DFT results

Crystal	Symmetry	System	Method	Remark	Effective mass of electrons [m_0]
Mo1 S5 Se1 W2	Cm, monoclinic	-	PBE	doubtful	0.58
Al1 In2 O6 Sc1	R3, rhombohedral	-	PBE	-	0.31
ordered Na₀.₅Li₀.₅H₂N	Fdd2, orthorhombic	-	PBEsol+D3(BJ)	-	0.45
In3Sb3SeTe2S6	Cm	-	PBE+D3	doubtful: the gap is so narrow that the bands may be inverted	0.26
ordered CdS₀.₅Te₀.₂₅Se₀.₂₅	Pm, monoclinic	-	PBE	doubtful: the gap is so narrow that the bands may be inverted	0.07
ordered Si₀.₅Ge₀.₅C₂N₄	P4̄3m, cubic	-	WC	-	1.13
Ge4 O16 Si2 Sn1 Ti1	Pmm2, orthorhombic	-	PBEsol	-	1.09
ordered LiTa₀.₇₅Nb₀.₂₅O₃	R3, rhombohedral	-	PBE	doubtful	1.26
Si2SeS3	C2	-	PBE+D3	-	0.50
Ge2TeSe	Pmc21	sheet, 1 layer	vdW-DF-cx	doubtful	0.11
spinel hafnium(IV) nitride	-	-	vdW-DF-C09	-	0.24
ordered CdIn₀.₅Ga₁.₅S₄	C2, monoclinic	-	LDA	-	0.20
ordered AlAs₀.₄P₀.₂Sb₀.₄	C2, monoclinic	-	PBE	doubtful	0.33
ordered CrI₀.₅ClBr₁.₅	-	sheet	MS2	doubtful	4.76
Ba1 Hf2 O6 Pb1	P4/mmm, tetragonal	-	PBEsol	-	0.65
O3 S5 Zr4	Pm, monoclinic	-	r²SCAN+D3(BJ)-ATM	doubtful	0.75
ordered Al₀.₅In₀.₅GaS₃	R3, rhombohedral	-	SCAN	-	0.17
Ba1 O6 Sn1 Sr1 Ti1	Pmmm, orthorhombic	-	PBEsol	doubtful	1.70
Cd3 S1 Se1 Te1	Cm, monoclinic	-	PBE	-	0.07
ordered LiBr₀.₂₅Cl₀.₇₅	Pm3̄m, cubic	-	r²SCAN	-	0.44
Ge2 Hf1 O16 Si2 Sn3	Pmm2, orthorhombic	-	PBEsol	-	0.27
ScSbSe2Te	R3m	-	PBE+D3(BJ)	-	0.55
Cs2SiF6	Fm-3m	-	LDA	-	0.56
Al1 As2 B1 In1 P1	C222₁, orthorhombic	-	PBE+D3(BJ)	-	0.13
Ge2 N4 Sn1	Pm, monoclinic	-	r²SCAN	-	0.20
Al2 Ga1 O6 Sc1	R3, rhombohedral	-	PBE	-	0.44
SnGeBi2Sb2S8	R3m	-	rVV10	-	0.26
Al3 As2 Sb1	Cmc2₁, orthorhombic	-	r²SCAN	doubtful	0.30
Al1 In1 S3	R3c, rhombohedral	-	SCAN	-	0.16
boron nitride (BN)	P6̄m2, hexagonal	-	rev-vdW-DF2	-	0.84
As3 Ca2 Rb5	I4/mmm, tetragonal	-	r²SCAN	-	0.19
Bi2 Ge1 Te4	R3m, rhombohedral	-	r²SCAN+rVV10	doubtful	0.13